First-principles data

A C atom (bonded to 3 H and C) of intact adsorbed Si(nPr)(OMe)3 on hydroxylated anatase TiO2(001), with 4.7 terminal OH per nm² (coverage 0.78 per nm²) was studied in r2SCAN ΔSCF on r2SCAN+rVV10 geometries (remark: not checked against measurements; the real surface's full reconstruction is left out), where its core-level C 1s binding-energy shift (relative to C bonded to 3 H and C in gaseous Si(nPr)(OMe)3) equals -0.24 eV, its initial-state part of the C 1s shift (relative to C bonded to 3 H and C in gaseous Si(nPr)(OMe)3) equals 0.66 eV and its final-state (screening) part of the C 1s shift (relative to C bonded to 3 H and C in gaseous Si(nPr)(OMe)3) equals -0.90 eV.
Within r2SCAN ΔSCF on r2SCAN+rVV10 geometries, a C atom (bonded to O and Co, and to N of the surface; one of 2 alike) of intact adsorbed dicobalt hexacarbonyl tert-butylacetylene on bare β-Si3N4 (0001) surface (adsorbate coverage of 0.67 per nm²) (remark: not checked against measurements; the surface is metastable, as it has a lower form; partly dissociated, with a bond stretched by over 18%; at best metastable, as a reacted form is lower; a bond of the surface opens) is found to have an initial-state part of the C 1s shift (relative to C bonded to O and Co in gaseous CCTBA, a mean over 6 such atoms) of 0.82 eV.
the splitting of the Hf–N bond of HfF3-NH2 (a molecular model of the oxidised surface of hafnium nitride) on reaction with HF in water (pathway with the entering group first bound to the metal, at 1 M etchant with 3 more explicit waters) was studied in r2SCAN-D4/SMD//B3LYP-D4 (remark: this method missed its lab check; the metal has fewer neighbors than in many solids, so may react far more easily than its film; the metal may hold too few waters; ωB97M-V's barriers on metals are below measured ones), where its Gibbs free energy barrier at 25 °C (largest rise from the reactants or any preceding minimum) equals 46.0 kJ mol⁻¹ and its log₁₀(k_TST/s⁻¹) per bond (25 °C, [etchant] = 1 M) equals 4.7.
One impact of a neutral 25 eV Ar atom on O-covered W(110) (14.2 O nm⁻², added to the bare surface) (normal impact, aimed 0.1 Å from the top W atom, perpendicular distances of the path 1.59 Å to O 1.2 Å above the top and 1.61 Å to O 1.2 Å above the top, slab temperature 0 K, at the largest force on the projectile) was studied in RPBE on r2SCAN geometries (remark: not checked against measurements; one trajectory, not a mean), where its relative potential energy (reference: substrate at rest, projectile far from the surface) equals 20.15 eV.
An In atom (bonded to 6 O; 2.58 Å from the defect) at interstitial H (charge -1; as a hydroxyl; nearest metals Zn at 2.3 Å, In at 2.6 Å, In at 2.6 Å, Zn at 2.9 Å and In at 3.0 Å) in amorphous In-Ga-Zn oxide (In:Ga:Zn = 4:1:1) was studied in HSE06 on r2SCAN geometries (remark: such values missed their lab check, which had only other elements; a learned potential made the glass; it may ionize in a larger cell; metals trap two of the electrons, and in HSE06 such forms are almost never as stable as charge +1), where its indium-115 quadrupolar coupling C_Q equals -164 MHz.
A carbon dopant on an oxygen site paired with a vacant oxygen site in β-gallium sesquioxide in C2/m (O sites: CN = 4 to Ga, d_avg = 2.01 Å, and CN = 3 to Ga, d_avg = 1.87 Å, M = 1 μB (q = -1), 0 μB (q = -2), metastable at q = -1) was studied in r2SCAN + one-dimensional multiphonon theory with HSE06 coupling (remark: one charge is never the lowest (negative U); the carrier changes its orbital on the way; the host also self-traps holes; from an extrapolated curve; other routes probably dominate; such values missed their lab check badly, and real capture can be far faster), where its σp(T = 300 K) for direct multiphonon capture of a hole at a defect of charge -2 equals 5.6e-18 cm².
An In atom (bonded to 6 O; to 5 O without the defect; 2.73 Å from the defect) at interstitial H (charge +1; as a hydroxyl; nearest metals Zn at 2.4 Å, Ga at 2.5 Å, In at 2.7 Å, In at 2.7 Å and In at 3.0 Å) in a-In–Ga–Zn–O with cation ratio In:Ga:Zn = 5:1:6 was studied in LAK on r2SCAN geometries (remark: such values missed their lab check, which had only other elements; a learned potential made the glass; includes a lasting rearrangement of the glass), where its indium-115 quadrupolar coupling C_Q equals -102 MHz.
Within HISS, substitutional antimony paired with substitutional tellurium in elemental silicon (total spin moment of 1 μB in the +2 charge state and 0 μB in the +1 charge state) (remark: it has rearranged away from the named sites; the pair isn't bound at some charges; one vibration describes it poorly; such values missed their lab check) is found to have a Huang-Rhys parameter for charge state +2, from the relaxed geometry of charge state +1 of 72, an energy of the effective phonon mode at charge +2, 1D configuration coordinate for the +2/+1 transition of 8 meV, a Huang-Rhys parameter for charge state +1, from the relaxed geometry of charge state +2 of 33 and an energy of the effective phonon mode at charge +1, 1D configuration coordinate for the +2/+1 transition of 10 meV.
Within DFT-HSE06, an O-vacancy defect near the HfO2(100) (orthorhombic)/SiO2 (amorphous) interface (site in the amorphous SiO2 film, 5.7 Å off interface 1, CN = 2 (Si)) (remark: one site in one model; includes a wider rearrangement of the stack; this method missed its lab check; includes rebonding) is found to have a mass-weighted displacement ΔQ between charge states +2 and 0 of 11.8 amu^½ Å.
Within r2SCAN+rVV10, the ligand transfer F* + HCl → Cl* + HF, which hands Cl to a top Y atom (originally bonded to 3 O and 3 F) on fluorinated bixbyite Y2O3(111), with 3.1 F per nm² (1.94 nm² cell) (remark: the ligand ends on another atom) is found to have a difference in zero-point vibrational energy between the separated products and the separated reactants of 0.06 eV.
Within TASK, an O vacancy plus added H and F near the interface between amorphous HfO2 and the amorphous InGaZnO4 beneath it (z = 0.0 Å into amorphous HfO2, with z = 0 at interface 1) (remark: one site in one model; shallow levels aren't counted) is found to have a stable charge state q for any EF in the a-InGaZnO4 gap of 2 e.
Within HISS + transition-state theory with r2SCAN prefactors, interstitial H in amorphous Ga-Zn oxide (Ga:Zn = 1:2) (156-atom sample no. 1) (remark: a learned potential made the glass; the activation energy is too high, to judge by measurements) is found to have a log10(D [cm²/s]) (q = +1, T = 100 °C) of -17.0, a log10(D [cm²/s]) (q = +1, T = 200 °C) of -13.7, a log10(D [cm²/s]) (q = +1, T = 300 °C) of -11.5 and a log10(D [cm²/s]) (q = +1, T = 400 °C) of -10.1.
Within DD-RSH-CAM, Re on Sr's site in cubic SrTiO3 in Pm-3m (remark: spin-orbit coupling matters here, and is left out; less sure for a partly filled d or f shell; an unsure finite-size correction) is found to have a transition level ε(+5/+4) measured from the VBM of 1.74 eV and a transition level ε(+5/+4) measured down from the CBM of 2.53 eV.
Within DFT-r2SCAN, iridium diffusion by exchange with a vacancy in RuTi intermetallic in Pm-3m (substitutional on the Ru site, paired with a Ru vacancy, chemical potentials limited by the elemental phases or spontaneous vacancy formation, competing compounds neglected) (remark: this method missed its lab check; an upper bound; diffusion in real samples may be far faster) is found to have an activation energy for diffusion including vacancy formation in the ruthenium-rich limit of 7.64 eV and an activation energy for diffusion including vacancy formation in the titanium-rich limit of 5.95 eV.
perovskite SrZrO3:Al,Nb (1 Al_Zr + 1 Nb_Zr per 8 f.u.) (lowest-energy config. found, stress = 0, SG P-1, pseudocubic a ≤ b ≤ c) was studied in DFT-PBEsol (remark: the same calculation in r2SCAN+rVV10 missed its lab check), where its ω_soft (E ∥ a) equals 58 cm^-1, its soft-mode frequency along the b axis equals 58 cm^-1, its soft-mode wavenumber along c equals 58 cm^-1, its ratio of the soft-mode dielectric strength to the ionic permittivity along a equals 0.26, its Δε_soft/ε_ion along b equals 0.45 and its fractional soft-mode contribution to ε_ion along c equals 0.31.
a 6-atom gold nucleus on the clean InP(110) surface (lowest-energy isomer identified, without surface reaction) was studied in r2SCAN+rVV10 (remark: this method missed its lab check; may include a change of the surface itself; rests on an intact structure that is metastable against reacting with the surface; the flat form isn't level), where its adatom detachment energy (one atom, final state an isolated adatom) equals 0.89 eV.
Within rev-vdW-DF2, outward hopping of atomic boron at Si-terminated tetragonal WSi2(112) (1.2 boron atoms per square nanometer, reaching the best surface site from the best buried site no deeper than 2.15 Å) (remark: not checked against measurements) is found to have an Ea (overall, without ZPE) of 0.81 eV, a ΔE_ZPE (transition state minus initial state) of -0.05 eV and a frequency factor at 300 °C of 1.5e+13 s⁻¹.
Within optB88-vdW//rev-vdW-DF2, dissociation of adsorbed HBr into adsorbed Br and H on Al-terminated Al3Ta(110) precovered with 7.2 Br per nm² (lateral cell area: 1.4 nm²) (remark: the same calculation in rev-vdW-DF2 missed its lab check on clean surfaces' barriers; the surface itself rearranges; the layer has a lower arrangement that the search missed; may include a further rebuilding of the surface; the saddle is mainly another motion than the bond's breaking) is found to have a transition-state energy relative to the adsorbed reactant of 0.34 eV.
An O atom (bonded to 1 Ga and 2 Zn; 3.90 Å from the defect) at interstitial H (charge +1; as a hydroxyl; nearest metals Ga at 2.4 Å, Ga at 2.5 Å, Ga at 2.6 Å, Zn at 2.9 Å and Zn at 3.1 Å) in amorphous Ga-Zn oxide (Ga:Zn = 1:1) was studied in HSE06 on r2SCAN geometries (remark: such values missed their lab check; a learned potential made the glass; includes a lasting rearrangement of the glass; the sign means little, as η is near 1), where its ¹⁷O quadrupole coupling constant (C_Q) equals 3.98 MHz.
gaseous InMe(acac) (name: (acetylacetonato)(methyl)indium) was studied in binary-encounter-Bethe (BEB) theory on G0W0 levels//ωB97X-D3(BJ) (remark: not checked against measurements), where its total electron-impact ionization cross section at 8 eV equals 0.145 Å², its total electron-impact ionization cross section at 10 eV equals 0.672 Å², its total electron-impact ionization cross section at 12 eV equals 1.66 Å², its total electron-impact ionization cross section at 15 eV equals 3.78 Å², its total electron-impact ionization cross section at 20 eV equals 8.65 Å² and its total electron-impact ionization cross section at 30 eV equals 15.8 Å².
An O atom (bonded to 4 In; 2.83 Å from the defect) at interstitial H (charge -1; as a hydroxyl; nearest metals Ga at 2.3 Å, In at 2.7 Å, In at 2.8 Å, In at 2.9 Å and In at 3.1 Å) in non-crystalline In-Ga oxide of metal composition In:Ga = 3:1 was studied in DFT-r2SCAN (remark: not checked against measurements; a learned potential made the glass; metals trap two of the electrons, and in HSE06 such forms are almost never as stable as charge +1; includes a lasting rearrangement of the glass; without the cell's charged background, about 0.2 eV higher per unit of positive charge; with the core hole its sign may differ), where its initial-state O 1s core-level shift (CLS) from the mean O binding energy in the defect-free film equals 0.24 eV and its O 1s binding energy shift in the initial-state approximation, relative to the same atom without the defect equals -0.14 eV.
the surface reaction HCOOH(ads) → HCO(ads) + OH(ads) on PF3-covered Ru(0001) (2.9 PF3 per nm²) (lateral cell area: 1.02 nm²) was studied in harmonic transition-state theory on rev-vdW-DF2 (remark: this method missed its lab check on clean surfaces' barriers), where its lg(k_fwd/s⁻¹) at 200 °C equals 8.3, its lg(k_fwd/s⁻¹) at 300 °C equals 8.9, its lg(k_fwd/s⁻¹) at 400 °C equals 9.4 and its log10(k_rev/s⁻¹) at 300 °C, per site at unit coverages equals 5.3.
Within HSE06+D3(BJ)//r2SCAN+rVV10, a single N adatom on 1L-MoTe2 (remark: not checked against measurements; the adatom is metastable, as it's lower once it enters or rearranges the surface) is found to have an adatom binding energy relative to the free atom (negative = bound) of -2.701 eV.
Within HISS + one-dimensional multiphonon theory with HSE06 coupling, a calcium dopant on a gallium site paired with a manganese dopant on a gallium site in gallium mononitride (total spin moment of 4 μB in the -1 charge state and 5 μB in the -2 charge state) (remark: the pair isn't bound at some charges; other routes probably dominate; such values missed their lab check badly, and real capture can be far faster) is found to have an electron capture cross section by direct multiphonon emission at 300 K for the defect in charge state -1 of 4.1e-20 cm².
An O atom (bonded to 3 Ga and 1 Zn; 2.88 Å from the defect) at interstitial H (charge -1; as H on metal; nearest metals Ga at 1.6 Å, Ga at 2.1 Å, In at 3.1 Å, Ga at 3.3 Å and Ga at 3.4 Å) in a-In–Ga–Zn–O with cation ratio In:Ga:Zn = 1:4:1 was studied in DFT-r2SCAN (remark: such values missed their lab check; a learned potential made the glass; usually not the lowest form at this charge; includes a lasting rearrangement of the glass), where its ¹⁷O quadrupole coupling constant (C_Q) equals 2.86 MHz and its asymmetry ηQ of the quadrupole coupling tensor equals 0.16.
initially unpassivated niobium (110) surface with oxygen adsorbed to an areal density of 4.3 atoms/nm² (A = 0.92 nm² per surface cell) was studied in r2SCAN+rVV10 (remark: from a provisional projection), where its mean O-Nb ICOHP for added O bonded to 3 Nb equals -4.42 eV and its mean ICOBI per O–Nb bond, added O with 3 Nb neighbors equals 0.59.
Within r2SCAN-D4//ωB97X-D3(BJ), the gas-phase proton-transfer reaction NiHCl + H2 → NiH2 + HCl (remark: the same calculation in ωB97M-V missed its lab check on transition metals' reaction enthalpies; a ground state's spin is unsure) is found to have an enthalpy change of the reaction at 298 K of 140.5 kJ mol⁻¹.
the reaction Si3H8* → SiH3SiH2* + SiH3* on Si-terminated CoSi2(111) precovered with 1.8 PF3 per nm² (1.12 nm² cell) was studied in optB88-vdW//rev-vdW-DF2 (remark: the same calculation in rev-vdW-DF2 missed its lab check on clean surfaces' barriers), where its transition-state energy relative to the adsorbed reactant equals 0.96 eV, its transition-state energy relative to the gas-phase reactant equals 0.20 eV and its TS energy shift, covered minus clean surface, gas-referenced equals -0.05 eV.
B3-type AlN with cation-site occupancies of 16.7% Mg and 16.7% Sn (fully relaxed Al32Mg8Sn8N48 supercell, one special quasi-random structure) was studied in HSE06 on r2SCAN+rVV10 geometries (remark: this method missed its lab check), where its calculated E_gap (counting any defect levels) equals 3.04 eV.
A titanium dopant on an aluminum site paired with a hydrogen interstitial in aluminium nitride (total spin moment of 0 μB in the 0 charge state and 1 μB in the -1 charge state) was studied in r2SCAN + one-dimensional multiphonon theory with HSE06 coupling (remark: such values missed their lab check badly, and real capture can be far faster), where its electron capture cross section by direct multiphonon emission at 300 K for the defect in charge state 0 equals 2.3e-17 cm².
The band of the antisymmetric N-C stretch of CH3 bonded to N (mixed with the rock of CH3 bonded to N; one mode per cell) at the reacting site before the step NMe2* + H* → HNMe2 (earlier: HNMe2 dissociates at a bond to H) on bare Mo(110) (1.1 nm² cell) was studied in r2SCAN+rVV10, where its d_avg of the bonds involved in the stretching mode equals 1.469 Å, its Cartesian harmonic force constant k coupling the two atoms along their bond equals 17.6 eV/Å² and its participation of the named motion in the band equals 61 %.
Within DFT-HSE06, Os on Si's site in 4H-SiC in P63mc (4H polytype, charge +1, spin 1/2, on the quasi-cubic site of Si, about Cs symmetry, nucleus: Si with 4 C at 1.87 to 1.91 Å, 3.09 Å from the atom with the most spin, mean of 2 alike) (remark: the isotropic part lacks core polarization) is found to have a weakest principal silicon-29 hyperfine coupling of -30.2 MHz, a ²⁹Si A-tensor principal component of second-largest magnitude of -30.7 MHz and a ²⁹Si HF tensor principal value Aii (largest in magnitude) of -42.3 MHz.